Calculated properties

1. YAuO2 (R-3m, no. 166): hybrid DFT (HSE06) computed energy gap 3.55 eV
2. CaCo2SiSb (I4mm), +2.4% biaxial strain in the (001) plane: DFT-PBEsol mean atomic volume 17.0 A^3/atom